Simulation summary

Crystal	Symmetry	Method	Intrinsic resistivity at 300 K [μΩ-cm]
trigonal NiRhAl₂	P3m1, trigonal	DFT-r2SCAN	15